Calculated properties

a free-standing (110) film of 6 cation layers cut from tetragonal (P42/nmc) ZrO2, indexed on a 3.6 × 3.6 × 5.2 Å cell, with 1 × (3 O replaced by 2 N) on each face per 26 Å² cell | one-shot HSE06 on r2SCAN+rVV10 orbitals and geometries (remark: not checked against measurements; it may have no barrier to the lower form; only metastable; the k-mesh can miss a band edge) | electron affinity (from the bulk band edge, mean of both faces): 3.21 eV
the reaction HCOOH* → HCOO* + H* on Ir(111) precovered with 1.9 (MeCp) per nm², 1.61 nm² cell | rev-vdW-DF2 (remark: this method missed its lab check on clean surfaces' barriers; any barrier to entering the layer is left out) | energy of the transition state relative to the gas-phase reactant: -0.46 eV
β-phase Si<sub>3</sub>N<sub>4</sub> (0001) surface with areal densities of 6.0 NH<sub>2</sub>/nm² and 6.0 NH/nm², band of the N-H stretch of hydrogen-bonded NH2 bonded to Si (one mode per cell) at the reacting site before the step N-HfCl(NH2)2* + NH3 → N-Hf(NH2)3* + HCl (earlier: HfCl4 binds at N-H and loses Cl as HCl, then NH3 replaces the grafted group's Cl with NH2, releasing HCl (twice)), 1.5 nm² cell | rev-vdW-DF2 (remark: such values missed their lab check in r2SCAN+rVV10) | harmonic wavenumber: 3154 cm-1
HfZrO4 (Pc), C on O's site next to Ga on Hf's site, polar orthorhombic phase, Hf and Zr in alternate (001) planes, charge +1, at a 4-fold site of O, C1 symmetry | RPBE at r2SCAN's lattice | mean distance from C to 2 O neighbours (for the defect's C): 1.479 Å
O vacancy with 2 F atoms added near the interface between SiO<sub>2</sub> and the polar faces of Al<sub>0.25</sub>Ga<sub>0.75</sub>N, 1.0 Å into the amorphous SiO2 from interface 1, the metal face, (0001), of Al0.25Ga0.75N against SiO2 | r²SCAN (remark: one site in one model; not checked against measurements) | binding energy (positive if bound) relative to 2 free F atoms (charge +1 before and after): 9.40 eV | binding energy (positive if bound) relative to 2 free F atoms (charge 0 before and after): 11.96 eV | binding energy (positive if bound) relative to 2 free F atoms (Fermi level at the CBM of Al0.25Ga0.75N): 11.96 eV
one Ir atom on unsupported monolayer h-BN with a hole formed by removing one N and its three neighbours, its 6 rim atoms each bonded to one H | RPBE on r2SCAN+rVV10 geometries (remark: not checked against measurements) | barrier to pass through the sheet from where it lands: 0.34 eV
non-crystalline In–Ga–Zn oxide with [In]:[Ga]:[Zn] = 4:1:1, O atom (neighbours In at 2.03 Å (which has 4 O), Zn at 2.07 Å (5 O), In at 2.08 Å (5 O); 2.81 Å from the defect) at an O vacancy (charge 0; the missing O was bonded to 4 In; nearest metals In at 2.0 Å, In at 2.1 Å, In at 2.5 Å, In at 2.7 Å and Ga at 3.4 Å), 1 eV broadening, energy scale calibrated to ZnO's measured peak | LAK with a full core hole on r2SCAN geometries (remark: such values missed their lab check; a learned potential made the glass) | onset of the O K-edge absorption (where the cross-section reaches 0.25 Mb): 530.66 eV | centroid of the O K-edge absorption (over 528 to 548 eV): 538.28 eV | peak energy of the O K-edge absorption (1st of 3 peaks): 533.7 eV | peak energy of the O K-edge absorption (2nd of 3 peaks): 542.3 eV | peak energy of the O K-edge absorption (3rd of 3 peaks): 547.4 eV
Si at the Σ17 (530)[001] symmetric tilt boundary in bcc W, substituting on the most open W site, one solute atom per 0.88 nm² | r²SCAN (remark: this method missed its lab check) | segregation energy from a substitutional site in bulk W (negative if bound): -0.57 eV